Calculated properties

r2SCAN gives Ta₂Ti₃Si₄ [P2₁/c, #14] a mean distance from the Ta site to its 7 nearest neighbours of 2.740 Å.